Computed values

compound, case, functional, remark, a-axis high-frequency permittivity ε_∞, high-frequency dielectric constant along b, optical permittivity ε_∞ along c
Sr4Ti3O10 in the Ruddlesden-Popper structure, "stress-free, space group Cmce, the ideal Ruddlesden-Popper cell's axes a ≤ b", PBEsol on r2SCAN+rVV10 geometries, this method missed its lab check; its symmetry isn't settled, 5.75, 5.75, 5.51
anatase cell of 8 TiO2 units with 1 Sc and 1 P occupying Ti positions, "configuration: lowest energy found, stress: zero, space group: Cm, axes: ideal anatase with a ≤ b", PBEsol on r2SCAN+rVV10 geometries, this method missed its lab check, 6.27, 5.80, 5.34